Formula, Functional, Remark, Result
KDyS2(10-14)/CsO(011), r²SCAN+rVV10 with HSE06 band edges, 4f levels left out, ΔE_v (KDyS2 relative to CsO) -2.24 eV; ΔE_c (KDyS2 relative to CsO) -2.30 eV
vertical HfNBr/In2Se3-tet heterostructure of monolayers, r²SCAN+rVV10 with HSE06 band edges, -, ΔE_c (HfNBr relative to In2Se3-tet) -0.0400 eV